Simulation summary

## orthorhombic Ta2Ni5 [Ibam]
GGA-PBEsol results
mean atomic volume: 12.3 Å3/atom

## monoclinic Ti6C5 [C2/m]
PET-OMat-S (machine-learned potential) results
mean atomic volume: 11.2 Å3/atom

## monoclinic Rb2OsO2F4 [C2/m]
r²SCAN results
remark: doubtful: two programs disagree under PBEsol
mean atomic volume: 16.3 Å3/atom

## PdBiTe [P213]
r²SCAN results
mean atomic volume: 25.3 Å3/atom

## orthorhombic Hf6VZn5 [Cmmm]
GGA-PBEsol results
mean atomic volume: 17.4 Å3/atom

## tetragonal Al2CS [I-42d]
HSE results
mean atomic volume: 15.2 Å3/atom

## monoclinic LaYO4 [Cm]
GGA-PBEsol results
mean atomic volume: 13.8 Å3/atom

## Pt4Cu3 [I4/mmm]
GGA-PBEsol results
mean atomic volume: 13.5 Å3/atom